Calculated properties

Ag3AlIn4La2 (P-4m2)
functional: DFT (r2SCAN)
nearest-neighbour bond length d(Ag–In): 2.66 angstrom
nearest-neighbour bond length d(In–Al): 2.77 angstrom
nearest-neighbour bond length d(La–In): 3.47 angstrom

Co4Ni2Pd3 (C2/m)
functional: DFT (r2SCAN)
shortest Co–Co bond length: 2.38 angstrom
nearest-neighbour bond length d(Co–Ni): 2.46 angstrom
nearest-neighbour bond length d(Ni–Pd): 2.50 angstrom

AlCaFGe (P4/nmm)
functional: DFT (r2SCAN)
nearest-neighbour bond length d(Ca–F): 2.35 angstrom
nearest-neighbour bond length d(Al–Ge): 2.57 angstrom

BiCa2Pd2 (Immm)
functional: DFT (r2SCAN)
shortest Pd–Pd bond length: 2.67 angstrom
nearest-neighbour bond length d(Pd–Bi): 2.82 angstrom
nearest-neighbour bond length d(Ca–Pd): 3.04 angstrom

Au5La4Sr (P4/mmm)
functional: DFT (r2SCAN)
nearest-neighbour bond length d(La–Au): 3.18 angstrom
nearest-neighbour bond length d(Sr–Au): 3.39 angstrom

Y4AlAt5 (C2/m)
functional: r2SCAN+rVV10
nearest-neighbour bond length d(Y–Al): 2.78 angstrom
nearest-neighbour bond length d(Y–At): 3.19 angstrom

Ga4SrY (I-4m2)
functional: DFT (r2SCAN)
shortest Ga–Ga bond length: 2.42 angstrom
nearest-neighbour bond length d(Y–Ga): 3.25 angstrom
nearest-neighbour bond length d(Sr–Ga): 3.28 angstrom

GaO6V2 (P42nm)
functional: r2SCAN+U
nearest-neighbour bond length d(V–O): 1.77 angstrom
nearest-neighbour bond length d(Ga–O): 1.94 angstrom